Simulation summary

bromine-terminated germanium (111) with one Ge-Br bond per top-layer atom, etch step (*Ge)3GeBr + HF(g) → (*Ge)2GeBrF + *GeH (HF breaking the Ge-Ge back bond), 1.25 nm² surface cell by rev-vdW-DF2//r2SCAN+rVV10 (remark: r2SCAN+rVV10 missed its lab check on barriers; a higher saddle may lie on the way; other bonds change too; the product probably lies well above its usual form) => reverse barrier height 0.80 eV
silanol-terminated SiO2(101) in the α-cristobalite structure, αOH = 4.9 OH/nm² (single silanols only), reaction O-GaEt2* + O3 → O-GaEt(OOOEt)* (oxidant's insertion; following O-H* + GaEt3 → O-GaEt2* + C2H6; the grafted Ga is bonded to one O and one OH of the surface), 1.63 nm² surface cell by rev-vdW-DF2//r2SCAN+rVV10 (remark: not checked against measurements; a barrierless path may exist; a higher saddle may lie on the way; one determinant describes ozone poorly; the saddle covers only a later part of the step; the saddle covers only part of the step) => activation energy of the reverse reaction 2.24 eV
clean InN(0001)-(2×2) surface with In adatoms, reaction SiH2Cl2(g) → SiH2Cl* + Cl* (dissociative adsorption; SiH2Cl goes to the In adatom and Cl to the In rest atom) at an adatom and the nearest rest atom (bare In and bare In), 1.30 nm² surface cell by r2SCAN+rVV10 (remark: this method missed its lab check on barriers; a lower path may exist; its electronic state is in doubt; the path was followed in a higher electronic state) => activation energy of the reverse reaction 1.80 eV
O-vacancy defect near the interface between Al2O3 and Al0.25Ga0.75N(0001), 1.1 Å into the amorphous Al2O3 from interface 1, the Ga face, (0001), of Al0.25Ga0.75N against Al2O3, total charge +2, reaction: H in the O vacancy + H on a nearby anion → the vacancy + H2 by HSE06 (remark: one path at one site in one model; not checked against measurements) => reverse reaction barrier 0.23 eV